First-principles data

With r2SCAN, we obtain for Mn at an Al site of the [-111] Σ7 (321) symmetric tilt grain boundary in RuAl with the CsCl structure (ground-state solute position, one solute per 1.00 nm² of boundary) a distance from the Mn solute to the nearest Ru atom of 2.50 angstrom, a distance from the Mn solute to the nearest Al atom of 2.71 angstrom, a Bader partial charge of the Mn impurity atom of 0.64 e, an atomic magnetic moment of the Mn solute, Hirshfeld partitioning of 3.16 μB and a Mn solute Voronoi volume of 13.5 Å3.